DFT results

Within DFT (r2SCAN), Rh2IrPt (space group Pmmm) is found to have an electronic density of states at the Fermi level N(EF) of 1.12 per eV per atom.
Within DFT (r2SCAN), Fe2Pd3Pt (space group Cmcm) is found to have a ρλ along the worst axis of 16.8 ×10⁻¹⁶ Ω m² and a spin polarization of the current of 57 %.
Within DFT (r2SCAN), ZnMnCr4S8 (space group F-43m) is found to have a CBM effective mass of 0.37 m_e.
Cu3B7O13I boracite was studied in r2SCAN+U, where its mean Bader charge on copper atoms equals 1.26 e, its mean Bader charge on boron atoms equals 2.43 e, its mean Bader charge on oxygen atoms equals -1.56 e and its mean Bader charge on iodine atoms equals -0.54 e.